Computed values

Crystal; Space group; Theory; Mean distance from the W site to its 4 nearest neighbours [Å]
O5Pb2W; C2/m, #12; r²SCAN; 1.782
mercurous tungstate; C2/c, #15; r2SCAN+rVV10; 1.845
CNNbW; Pm, #6; r²SCAN; 2.099